- BaAg8As4 (I4/m): r²SCAN field gradient Vzz (Ba) -0.22 ×10²¹ V/m², field gradient's asymmetry (Ba) 0.00, quadrupole coupling size (Ba) 1.26 MHz, highest NQR line (Ba) 0.632 MHz, field gradient Vzz (As) -5.68 ×10²¹ V/m², field gradient's asymmetry (As) 0.27
- NiGeTeO$_{6}$ (No. 163): r2SCAN+U sizes of spin moments (with spin-orbit coupling, Ni) 1.76 μB
- Ba5Mg (C2/m): r²SCAN formation energy -0.02 eV per atom
- Cu$_{3}$Fr$_{3}$Sb$_{2}$ (No. 166): r2SCAN+rVV10 field gradient Vzz (Cu) -8.54 ×10²¹ V/m², field gradient's asymmetry (Cu) 0.13, quadrupole coupling size (Cu) 45.4 MHz, highest NQR line (Cu) 22.8 MHz, field gradient Vzz (Sb) 0.08 ×10²¹ V/m², field gradient's asymmetry (Sb) 0.00
- Ga$_{4}$YCa (No. 191): r²SCAN mean Bader basin volume (Ca) 15.3 Å³, mean Bader basin volume (Y) 16.8 Å³, mean Bader basin volume (Ga) 24.8 Å³
- SrCr$_{3}$O$_{13}$P$_{3}$ (No. 11): r2SCAN+U mean Bader basin volume (Sr) 16.7 Å³, mean Bader basin volume (Cr) 8.3 Å³, mean Bader basin volume (P) 2.8 Å³, mean Bader basin volume (O) 14.6 Å³
- Y2MgInC (P4/mmm): r²SCAN colour CIELAB (L*) 70, colour CIELAB (a*) 1, colour CIELAB (b*) -2, colour CIELAB (C*) 2
- SrNiGe (P213): r²SCAN nearest neighbours (Ni–Ge) 2.30 Å, nearest neighbours (Sr–Ni) 2.99 Å
- In$_{5}$Se$_{6}$ (No. 12): r2SCAN+rVV10 shear modulus 26.6 GPa, Young's modulus 68.0 GPa, Poisson ratio 0.28, density 6.29 g/cm³, hydrostatic bulk modulus 50.5 GPa, universal anisotropy index 0.29
- SnGa$_{3}$Ag$_{4}$Ba$_{2}$ (No. 115): r²SCAN plasma frequency 4.06 eV, rms Fermi velocity 5.16 ×10⁵ m/s, resistivity times mean free path 17.3 ×10⁻¹⁶ Ω m², lowest plasma frequency 1.93 eV, highest plasma frequency 4.78 eV, resistivity times mean free path along best axis 12.6 ×10⁻¹⁶ Ω m²
- cubic perovskite MgCsF$_{3}$: r²SCAN mean electron effective mass 0.45 electron masses
- Ga$_{2}$PtCa (No. 63): r²SCAN unscreened plasma energy of free electrons 5.32 eV, least unscreened plasma energy over polarisations 4.22 eV, lowest plasmon 13.59 eV, plasmonic quality −ε1/ε2 at 633 nm 0.13, sunlight absorbed by an opaque piece 40 %, daylight through a 10 nm film 30 %
- AlZn$_{4}$Ba$_{2}$Ge$_{3}$ (No. 115): r²SCAN interband ε2 (3 eV) 20, interband ε2 (5 eV) 6.6
- NdClF2 (Cmcm): r²SCAN electron mass (along a) 0.67 m_e, electron mass (along b) 0.84 m_e, electron mass (along c) 1.9 m_e
- AlTi$_{6}$As$_{2}$ (No. 189): r²SCAN width of hyperbolic range 0.00 eV, mean interband ε2 from 800 to 2500 nm 40
- ZnPt$_{6}$Mg$_{5}$ (No. 71): r²SCAN states at the Fermi level per eV per atom of its element (Pt 5d) 0.22, states at the Fermi level per eV per atom of its element (Zn 3d) 0.008
- Ga$_{5}$Mg$_{4}$ (No. 12): r²SCAN reflectance (450 nm) 79 %, reflectance (550 nm) 76 %, reflectance (633 nm) 74 %, reflectance (650 nm) 74 %
- BiInSr (No. 62): r2SCAN+rVV10 shear modulus 13.1 GPa, Young's modulus 34.3 GPa, Poisson ratio 0.31, density 6.57 g/cm³, hydrostatic bulk modulus 29.7 GPa, universal anisotropy index 0.68
- TaVCrRu (F-43m): r²SCAN colour CIELAB (L*) 83, colour CIELAB (a*) 1, colour CIELAB (b*) 0.00, colour CIELAB (C*) 1
- Cr$_{13}$W$_{3}$ (No. 38): r²SCAN mean Bader basin volume (W) 17.7 Å³, mean Bader basin volume (Cr) 12.4 Å³
- Ga$_{2}$ZnRh$_{3}$ (No. 123): r²SCAN mean Bader charge (Rh) -0.62 e, mean Bader charge (Zn) 0.48 e, mean Bader charge (Ga) 0.69 e
- Sr2Ti13O22 (C2): r2SCAN+U shifted to the HSE06 gap refractive index at long wavelengths 2.60, electronic permittivity 6.75, refractive index at 589 nm 3.18, birefringence at long wavelengths 0.107, birefringence at 589 nm 0.568, onset of direct absorption at 1 per μm 1.71 eV
- Al$_{3}$Ga$_{4}$CuLa$_{2}$ (No. 115): r²SCAN calculated band gap 0.00 eV
- NiFeYGe$_{2}$ (No. 119): r²SCAN net magnetic moment 0.00 μB per atom
- PuPaCa$_{2}$As$_{4}$ (No. 10): r2SCAN+rVV10 formation energy -1.41 eV per atom
- HfSm$_{3}$Tl$_{3}$S$_{8}$ (No. 166): r2SCAN+rVV10 (remark: 4f levels left out) energy above hull 31 meV/atom, density 6.03 g/cm³, formation energy with spin-orbit coupling -1.680 eV/atom
- SmOs2B2 (Fddd, #70): r²SCAN mean Bader basin volume (Sm) 17.6 Å³, mean Bader basin volume (Os) 19.2 Å³, mean Bader basin volume (B) 9.1 Å³
- Ba4Au9Al13 (P-6m2): r²SCAN width of hyperbolic range 0.00 eV, mean interband ε2 from 800 to 2500 nm 43
- CuY$_{3}$O$_{6}$ (No. 2): r²SCAN electron mass (at 8° from b) 1.1 m_e, electron mass (at 37° from c) 4.4 m_e, electron mass (at 38° from the normal to the bc plane) 6.4 m_e
- V2FeCo (P4/mmm): r²SCAN states at the Fermi level 0.85 per eV per atom
- BeRb$_{2}$Te$_{2}$ (No. 72): r2SCAN+rVV10 formation energy -0.97 eV per atom
- C$_{16}$H$_{13}$BF$_{2}$O$_{3}$ (No. 2): r2SCAN with spin–orbit coupling valence spin splitting 0.00 meV, valence spin splitting coefficient α 0.00 eV Å, conduction spin splitting 0.00 meV, conduction spin splitting coefficient α 0.00 eV Å